Simulation summary

trigonal ZnCuRhY3Mg3 in P3, La atom occupying an Y lattice site, site fraction 1/9 | BEEF-vdW (remark: doubtful: it includes the strain energy of another functional's geometry) | substitution energy 0.1 eV
rhombohedral RhCdF6 in R-3 | PBEsol | density of states within about 0.4 eV of the Fermi level 0.617 states/eV per atom | spin polarisation near the Fermi level -59.43 % | largest spin moment on one atom 0.580 μB
rhombohedral Mo6Nb in R-3, (10-10) surface plane, 10.2 Å thick layer | HSE06 | work function 4.3 eV
Pd2Te2SeS, Br substituting for Se in a sheet, 1 in 4 | r²SCAN+D3(BJ) | density of states within about 0.4 eV of the Fermi level 0.426 states/eV per atom
cubic GaAlCr12Ge2 in Fm-3 | r2SCAN | volume 12 Å³/atom
trigonal In3PAs2 in P3m1, neutral As vacancy defect (site 1 of 4), periodic cell with 48 atoms | HSE06 (remark: doubtful) | net spin moment of the cell 0.500 μB | largest spin moment on one atom 0.056 μB
Sr2YAg2 in P4/mbm | optPBE-vdW | density of states within about 0.4 eV of the Fermi level 0.930 states/eV per atom
monoclinic Fe2KRbSe4 in C2, P atom occupying a Se lattice site (5-fold site), site fraction 1/16 | r²SCAN+rVV10 | net spin moment of the cell 1 μB | largest spin moment on one atom 3.388 μB
Sc4IrCoNi2 in R-3m, (11-20) surface, 8.9 Å film | PBEsol | work function 3.8 eV
orthorhombic Cu6ZrHf in Pmm2, neutral Cu vacancy defect (site 4 of 4), periodic cell with 32 atoms | r²SCAN+SOC | density of states within about 0.4 eV of the Fermi level 0.488 states/eV per atom
trigonal BiNa2Cs in P-3m1 | HSE06 | calculated smallest direct gap 0.450 eV
SrHOI in P63mc, (11-20) surface, 10.5 Å film | HSE06 | ionization potential 6.4 eV
tetragonal Fe2EuP2 in I4/mmm, (101) surface plane, 7.1 Å thick layer | r2SCAN | work function 4.4 eV
CrB-type YSi in Cmcm, (001) surface plane, 11.4 Å thick layer | r²SCAN+D3(BJ)-ATM | density of states within about 0.2 eV of the Fermi level 0.440 states/eV per atom
CaFeTaO5 in C2/c | r2SCAN | onset of strong absorption (10 per μm) 3.389 eV | reflectance at 589 nm 15.83 % | refractive index at 589 nm 2.321 | extinction coefficient at 589 nm 0.000 | refractive index at 193 nm 1.912 | extinction coefficient at 193 nm 1.149
Pd5Sn in C2/m, (010) surface, 8.0 Å film | HSE12 | calculated band gap 0.0 eV